With DFT (LDA), we obtain for monoclinic ordered Ge0.375Si0.625 (space group Pm) (remark: doubtful: it includes the strain energy of another functional's geometry) a formation energy per atom of 0.03 eV per atom.
With rVV10, we obtain for AlB3N2As2 (space group Pmm2) a formation energy per atom of 0.08 eV per atom.
With PBE+U, we obtain for monoclinic Na2BaMn6O14 (space group C2) a formation energy per atom of -1.90 eV per atom.
Calculations on cinnabar-phase HgSe with DFT-PBE (remark: doubtful: it includes the strain energy of another functional's geometry) yield a formation energy per atom of -0.04 eV per atom. In experiments on HgSe (sphalerite, F-43m), the formation enthalpy is -58.6 kJ/mol.
Calculations on a freestanding sheet of PbHgBr4 with rSCAN (remark: doubtful: it includes the strain energy of another functional's geometry) yield a formation energy per atom of -0.91 eV per atom.
Calculations on rhombohedral HfZrCN (space group R3m) with LAK (remark: doubtful: it includes the strain energy of another functional's geometry) yield a formation energy per atom of -1.47 eV per atom.
Calculations on tetragonal NiO2 (space group I4/m) with DFT (LDA) yield a formation energy per atom of -0.96 eV per atom.
Calculations on monoclinic CsCuH2O2 (space group C2) with DFT-PBEsol yield a formation energy per atom of -0.98 eV per atom.
With MACE-MPA-0 (machine-learned potential), we obtain for trigonal ZrMoN2 (space group P-3m1) a formation energy per atom of -0.74 eV per atom.
With MACE-MPA-0 (machine-learned potential), we obtain for monoclinic ordered Ga0.75In0.25Sb (space group Cm) a formation energy per atom of -0.15 eV per atom.
Calculations on a sheet of LaYGeI2 with DFT-PBEsol yield a formation energy per atom of -1.38 eV per atom.
Calculations on trigonal Ti2S2TeSe (space group P3m1) with DFT-r2SCAN (remark: doubtful: it includes the strain energy of another functional's geometry) yield a formation energy per atom of -1.28 eV per atom.
Calculations on orthorhombic LiCu3Cr2F12 (space group Cmmm) with PBE+U yield a formation energy per atom of -2.45 eV per atom.
With MACE-MPA-0 (machine-learned potential), we obtain for orthorhombic ordered Cd1.5Zn1.5Ga (space group Amm2) a formation energy per atom of 0.08 eV per atom.
Calculations on WMoGeSi3 (space group Amm2) with DFT-PBEsol yield a formation energy per atom of -0.41 eV per atom.
With PBEsol+D3, we obtain for rhombohedral ordered Mg0.4Zn0.6O (space group R3m) a formation energy per atom of -2.02 eV per atom.
With RPBE, we obtain for hexagonal ordered W0.75Mo0.25Se2 (space group P-6m2) (remark: doubtful: it includes the strain energy of another functional's geometry) a formation energy per atom of -0.49 eV per atom.
Calculations on orthorhombic BC2O (space group P2221) with MACE-MPA-0 (machine-learned potential) (remark: doubtful: it relaxed to a cell whose proportions differ from the given one's by over 8%) yield a formation energy per atom of 0.02 eV per atom.
With DFT-PBE, we obtain for monoclinic ScIn3O6 (space group Cm) a formation energy per atom of -1.99 eV per atom.
Calculations on orthorhombic Al4NPAs2 (space group Pmm2) with PBE+D3(BJ) yield a formation energy per atom of 0.08 eV per atom.
With DFT-PBE, we obtain for SnSiO4 (space group I-4) a formation energy per atom of -2.05 eV per atom.
With DFT-PBEsol, we obtain for tetragonal Ba3Zr2O7 (space group I4/mmm) a formation energy per atom of -3.27 eV per atom.
With WC, we obtain for monoclinic VPtTe4 (space group P2/m) (remark: doubtful: it includes the strain energy of another functional's geometry) a formation energy per atom of -0.24 eV per atom.
With DFT-r2SCAN, we obtain for Sn3SeTe2 (space group C2/m) a formation energy per atom of -0.30 eV per atom.
With DFT-PBE, we obtain for rhombohedral Sr5Cr2C6 (space group R-3m) a formation energy per atom of 0.57 eV per atom.
With DFT-PBEsol, we obtain for rhombohedral ordered Hf0.5Ti0.5O (space group R-3m) a formation energy per atom of -2.36 eV per atom.
With PET-OMAD-S (machine-learned potential), we obtain for trigonal ordered ReS1.5Se0.5 (space group P3m1) (remark: doubtful: it includes the strain energy of another functional's geometry) a formation energy per atom of -0.29 eV per atom.
With MACE-MPA-0 (machine-learned potential), we obtain for LaAl2 (space group Cmmm) a formation energy per atom of -0.33 eV per atom. Measurements on LaAl2 (Fd-3m) find a formation enthalpy of -0.5206 eV/atom.
Calculations on hexagonal ErV (space group P-6m2) with DFT-PBEsol yield a formation energy per atom of 0.63 eV per atom.
With DFT-PBE, we obtain for trigonal BaSr2Hf3O9 (space group P-3m1) (remark: doubtful) a formation energy per atom of -3.30 eV per atom.
With PET-MAD-S 1.6 (machine-learned potential), we obtain for orthorhombic ZrSi2NbN4 (space group Cmmm) a formation energy per atom of -0.49 eV per atom.
Calculations on rhombohedral MoMn3Ge4 (space group R3) with RPBE (remark: doubtful: it includes the strain energy of another functional's geometry) yield a formation energy per atom of -0.05 eV per atom.